DFT results

* a single W adatom on W(110) under 3% of biaxial compression: DFT (PBEsol) (remark: the same calculation in r2SCAN+rVV10 missed its lab check on metal adatoms) ΔE<sub>ads</sub> from the free atom (negative = exothermic) -7.467 eV
* Ru on Rh(111)-supported pseudomorphic bilayer Cu (one adatom): r2SCAN+rVV10 (remark: this method missed its lab check on metal adatoms; the program warned about an electronic state; the slab's magnetism may be an artefact; the added element's arrangement is assumed) ΔE<sub>ads</sub> from the free atom (negative = exothermic) -3.593 eV
* a single Cu adatom on Cu(100) with a quarter monolayer of S: RPBE (remark: the same calculation in r2SCAN+rVV10 missed its lab check on metal adatoms; the added element's arrangement is assumed) ΔE<sub>ads</sub> from the free atom (negative = exothermic) -2.464 eV
* a single Co adatom on one layer of pseudomorphic Mo on Ru(0001): r2SCAN+rVV10 (remark: this method missed its lab check on metal adatoms; functionals disagree on its spin; the added element's arrangement is assumed) ΔE<sub>ads</sub> from the free atom (negative = exothermic) -4.380 eV
* lone tungsten adatom on a pseudomorphic Pd monolayer film on Mo(110): RPBE (remark: the same calculation in r2SCAN+rVV10 missed its lab check on metal adatoms; the adatom is metastable, as it's lower once it enters or rearranges the surface; the added element's arrangement is assumed) ΔE<sub>ads</sub> from the free atom (negative = exothermic) -3.557 eV
* a single Mo adatom on Ir(111): DFT (PBEsol) (remark: the same calculation in r2SCAN+rVV10 missed its lab check on metal adatoms) ΔE<sub>ads</sub> from the free atom (negative = exothermic) -5.839 eV
* single Fe adatom on H-terminated Si(111) (one H per surface Si atom): r2SCAN+rVV10 (remark: this method missed its lab check on metal adatoms; the adatom is metastable, as it's lower once it enters or rearranges the surface; it lies within the top layers, so is no ordinary adatom) ΔE<sub>ads</sub> from the free atom (negative = exothermic) -2.591 eV
* lone copper adatom on a pseudomorphic Ti monolayer film on Ta(110): RPBE (remark: the same calculation in r2SCAN+rVV10 missed its lab check on metal adatoms; the added element's arrangement is assumed) ΔE<sub>ads</sub> from the free atom (negative = exothermic) -3.030 eV
* a single Au adatom on TiN(111), with a full layer of NH in the places of the next N: RPBE (remark: the same calculation in r2SCAN+rVV10 missed its lab check on metal adatoms; an idealized termination) ΔE<sub>ads</sub> from the free atom (negative = exothermic) -1.132 eV
* lone Al adatom on an Ge-doped Al(111) surface (1/4 of top-layer sites substituted): RPBE (remark: the same calculation in r2SCAN+rVV10 missed its lab check on metal adatoms; the added element's arrangement is assumed) ΔE<sub>ads</sub> from the free atom (negative = exothermic) -2.455 eV
* isolated Mo adatom on Co(0001) with 25% Ag in the top layer: RPBE (remark: the same calculation in r2SCAN+rVV10 missed its lab check on metal adatoms; functionals disagree on its spin; the added element's arrangement is assumed) ΔE<sub>ads</sub> from the free atom (negative = exothermic) -3.715 eV